Simulation summary

an O vacancy near the interface of orthorhombic Hf0.5Zr0.5O2(100) on amorphous SiO2, 0.3 Å into the orthorhombic Hf0.5Zr0.5O2 from interface 1 by r2SCAN (remark: one site in one model; the same calculation in HSE06 missed its lab check) => ε(+2/0) above the valence band of orthorhombic-phase Hf0.5Zr0.5O2 3.04 eV, ε(0/-1) above the valence band of orthorhombic-phase Hf0.5Zr0.5O2 4.18 eV, ε(-1/-2) above the valence band of orthorhombic-phase Hf0.5Zr0.5O2 4.27 eV
L12 scandium trialuminide, S_Al defect by r2SCAN (remark: not checked against measurements) => Ω_rel 2.1 Å³, minimum dE_f/dε over defect orientations for biaxial tensile strain in the (001) plane -66 meV/%, (dE_f/dε_∥)_max over orientations, (001) biaxial strain, tension positive 75 meV/%, dE_f/dε for uniaxial stress ∥ [100] (ε > 0 in tension, min. over orientations) -86 meV/%, highest slope of formation energy vs. tensile strain among defect orientations, uniaxial stress along [100] 31 meV/%
Si(111) with a monolayer of H (one on each outermost Si atom), etch step (*Si)GeH(OH)2 + HCl(g) → *SiH + GeHCl(OH)2(g) (HCl breaking the last Ge-Si back bond), simulation box with 1.15 nm² in-plane area by r²SCAN+rVV10 => change in the slab's outward dipole per simulation cell on going from the unreacted surface to the saddle point -0.25 e Å, charge q on the reacting Si at the TS geometry by Hirshfeld partitioning 0.05 e, charge q on the reacting Ge at the TS geometry by Hirshfeld partitioning 0.46 e, charge q on the reacting Cl at the TS geometry by Hirshfeld partitioning -0.22 e, charge q on the reacting H at the TS geometry by Hirshfeld partitioning -0.02 e, change in outward dipole moment per cell after the reaction step and removal of any gaseous product, relative to the surface before the step 0.03 e Å
loss of SiH3 from Al(SiH3)3 to give Al(SiH3)2 in the gas phase by ωB97M-V//ωB97X-D3(BJ) (remark: not checked against measurements) => bond strength (BDE, 0 K) 2.90 eV
L21 Ni2ZnGe, at the r2SCAN equilibrium geometry by LAK + Boltzmann transport with a constant mean free path (remark: the same calculation in r2SCAN missed its lab check) => normal Hall coefficient at 295 K (low field, negative for n-type conduction) 0.523 ×10⁻¹⁰ m³/C
β-Mo2N(001) surface reaction NH3(ad) + I(ad) → NH2(ad) + HI(ad) (Mo/N termination) by harmonic transition-state theory on rev-vdW-DF2 (remark: this method missed its lab check on barriers; the program warned about an electronic state) => base-10 logarithm of the per-site forward rate constant in s⁻¹ at 200 °C and unit coverages -11.4, base-10 logarithm of the per-site forward rate constant in s⁻¹ at 300 °C and unit coverages -7.2, base-10 logarithm of the per-site forward rate constant in s⁻¹ at 400 °C and unit coverages -4.3
adsorbed Ni(CO)2 on the Ni-terminated (100) surface of δ-Ni2Si (axis convention b < a < c) by r²SCAN+rVV10//rev-vdW-DF2 (remark: the same calculation in rev-vdW-DF2 missed its lab check) => ΔE_form (ref. Ni(s), CH4(g), H2O(g), H2(g)) 2.61 eV
H-terminated 4H-SiC(0001) (one H per surface Si atom), band of the Si-H stretch of SiH bonded to three C (the higher in wavenumber of 2 such; 2 modes per cell) at the reacting site after the step Si-H* + HfCl4 → Si-HfCl3* + HCl, computational cell 1.0 nm² in area by PBEsol (remark: the product may have lower forms) => harmonic vibrational frequency (intensity-weighted average) 2155 cm^-1